Computed values

Compound & Space group & System & Method & Remark & Result \\
\hline
orthorhombic VB (vanadium boride) & Pnma & - & r²SCAN & - & elastic shear modulus 251 GPa; modulus of elasticity 583 GPa \\
orthorhombic Ru$_{63}$Zn intermetallic & Fmm2 & - & r²SCAN & - & formation energy 0.0 eV atom⁻¹ \\
tetragonal MnIr$_4$ intermetallic & I4/m & (231) facet & r²SCAN & - & γ$_{surf}$ 2.6 J m⁻² \\
triclinic Ga$_7$Ta$_8$ReF$_{48}$ (gallium tantalum rhenium fluoride) & P1 & - & r²SCAN & - & mean atomic volume 16 Å³ per atom \\
tetragonal YCu$_4$Al$_2$ intermetallic & I4/mmm & - & r²SCAN & - & incompressibility 120 GPa \\
triclinic Sr$_{16}$Y$_7$Bi$_8$GeO$_{48}$ & P1 & - & r²SCANh & - & mean atomic volume 15 Å³ per atom \\
(130)-oriented monoclinic Cs$_2$Sb$_3$Te$_6$ surface & C2/m & - & r²SCAN+rVV10 & - & γ$_{surf}$ 0.3 J m⁻² \\
orthorhombic V$_3$GaC (vanadium gallium carbide) & Cmcm & dilute-limit Nb incorporation & r²SCAN & - & solution energy of Nb relative to its pure element -0.01 eV; heat of solution of niobium at its solubility limit 0.32 eV; Nb solute misfit volume ΔV 4.7 Å3 \\
orthorhombic Sr$_2$SnSe$_4$ (strontium tin selenide) & Ama2 & - & r²SCAN & - & r2SCAN electronic dielectric constant 5.53 \\
tetragonal CaAu$_2$O$_4$ (calcium gold oxide) & I4$_1$/a & - & HSE06 & - & calculated direct band gap 3.35 eV \\
monoclinic Ag$_2$CdSiTe$_2$Se$_2$ & C2 & - & r²SCAN & - & volumetric mass density 5.57 g cm⁻³; cohesive energy 2.96 eV atom⁻¹ \\
Hf3Zr2Ge3 & Cmcm & slab: large & RPBE & −2.54 eV and −2.50 eV on other faces & OH adsorption energy (RPBE) -2.159 eV \\
Ba5In5O12 & P-1 & - & r²SCAN & - & net magnetization 0.0 μB per atom \\
Sc8VN6 & R-3 & - & r²SCAN+rVV10 & - & mean atomic volume 14 Å³ per atom \\
tetragonal Fe$_2$Ir intermetallic & P4/mmm & - & r²SCAN & - & elastic shear modulus 100 GPa; modulus of elasticity 263 GPa \\
tetragonal AgHg$_2$AlS$_4$ (silver mercury aluminum sulfide) & I-42m & Li$_{i}$ defect & a hydrogen-like model (on r²SCAN's band mass) & a hydrogen-like estimate & donor level below the CBM 0.01 eV; ionization energy of the deepest defect level, measured from the nearer band edge 0.01 eV \\
tetragonal Al$_2$CTe & I-42d & Cu$_{i}$ defect & a hydrogen-like model (on r²SCAN's band mass) & a hydrogen-like estimate & donor level below the CBM 0.03 eV; ionization energy of the deepest defect level, measured from the nearer band edge 0.03 eV \\
hexagonal Zr$_2$Se (zirconium selenide) & P6$_3$/mmc & (10-12) facet & r²SCAN & - & E$_{vac}$ − E$_F$ 3.6 eV \\
monoclinic NaYMgWO$_6$ & P2$_1$ & V$_{O}^{×}$ defect & r²SCAN & - & M$_{tot}$(with vacancy) − M$_{tot}$(pristine) 0.00 μ_B \\
tetragonal ordered Mg$_{0.8}$Cd$_{0.2}$Ag & P4/mmm & - & RPBE & - & ΔE_H (RPBE) 0.121 eV; CO adsorption energy (RPBE) -0.23 eV; DFT-RPBE adsorption energy of atomic hydrogen minus that of CO 0.35 eV \\
rhombohedral Tb$_2$SBr$_2$ & R-3m & - & r²SCAN+D4 & - & formation energy -2.2 eV atom⁻¹ \\
tetragonal Ta$_5$Ge$_3$ (tantalum germanide) & I4/mcm & - & r²SCAN & - & volumetric mass density 14.13 g cm⁻³; decomposition energy ΔE$_d$ (compound minus competing phases) -52 meV per atom; cohesive energy 6.80 eV atom⁻¹; density of states at the Fermi energy 0.37 per eV per atom \\
trigonal CaZn$_7$O$_8$ (calcium zinc oxide) & P3m1 & - & r²SCAN+rVV10 & - & flatness of the Wulff construction 1; area-weighted mean surface energy from the Wulff construction 1.25 J m⁻² \\
CsMo2TcS3 & P21/m & - & r²SCAN & - & elastic shear modulus 16 GPa; modulus of elasticity 42 GPa \\